Simulation summary

compound & space group & case & functional & remark & result \\
\hline
low-temperature Ru$_{2}$Ge$_{3}$ & - & B$_{\mathrm{Ge}}$ center, site 8d at 0.17 0.07 0.59, in the growth that favours it most & r2SCAN with HSE06 band edges & - & formation energy E$_{f}$ of the defect with charge 0 for a Fermi level at the top of the valence band 1.66 eV; formation energy E$_{f}$ of the defect with charge -1 for a Fermi level at the top of the valence band 1.66 eV \\
DyPS₄ & No. 142 & magnesium dopant on a dysprosium site (Mg_Dy), Wyckoff site 8a, x = 0, y = 0.25, z = 0.38 & r2SCAN with HSE06 band edges & - & spectral width of the emission at room temperature (e⁻ capture, initial q = 0) 0.42 eV \\
alpha-quartz SiO$_{2}$ & - & F$_{\mathrm{O}}$–Zr$_{\mathrm{Si}}$ complex & PBE0 & - & (1+/1−) thermodynamic transition level above the valence band edge 5.65 eV \\
Ag2Zn0.75Fe0.25SiS4 & Pc & random alloy & r2SCAN & - & E$_{f}$ -0.59 eV per atom \\
In2Se3 & Imm2 & - & r2SCAN+rVV10 with HSE06 band edges & - & p-type limit of E$_{F}$ − E$_{V}$ -0.05 eV; n-type doping limit below the CBM -0.60 eV \\
Cu$_{2}$Ga$_{2}$SeS$_{3}$ (11$\bar{1}$) & C2, No. 5 & terminated by Cu over GaS$_{2}$, from the bulk band edges & HSE06 & - & electron affinity (EA) 3.95 eV \\
Cu2MgSiSeS3 & Cm & (001) surface, ending in half a plane of Cu over SeS, from the bulk band edges & HSE06 & - & electron affinity (EA) 2.88 eV \\
NaCaAsO$_{4}$ (100) & Pnma, No. 62 & terminated by Ca over 2 O, from the bulk band edges & r2SCAN & - & electron affinity (EA) 0.78 eV \\
half-Heusler ScPtBi (111) & - & terminated by Bi over Pt and, on the other side, terminated by Sc over Pt & r2SCAN & - & averaged surface energy E$_{surf}$ 1.32 J/m2; mean tensile surface stress τ (in-plane average) 1.1 N/m \\
ZnAlON & Pmc2$_{1}$, No. 26 & v$_{\mathrm{N}}$ center & r2SCAN with HSE06 band edges & further charges may be stable & N$_{unpaired}$ (q = +3) 0.00; N$_{unpaired}$ (q = +1) 0.00; N$_{unpaired}$ (q = 0) 1 \\
GaN & - & C$_{\mathrm{Ga}}$–Zn$_{\mathrm{Ga}}$ complex & HSE06 & - & binding energy (positive if bound) for p-type limit, E$_{F}$ = E$_{v}$ 1.14 eV; binding energy (positive if bound) for E$_{F}$ = E$_{v}$ + E$_{g}$/2 0.65 eV; binding energy (positive if bound) for n-type limit, E$_{F}$ = E$_{c}$ 0.65 eV; binding energy (positive if bound) for neutral pair from neutral constituents 3.51 eV \\
NbSiSb & P4/nmm, No. 129 & v$_{\mathrm{Nb}}^{0}$ center, Nb-rich & r2SCAN & - & unrelaxed formation energy E$_{f}$ 3.22 eV; change in net magnetic moment 0.0 μ_B \\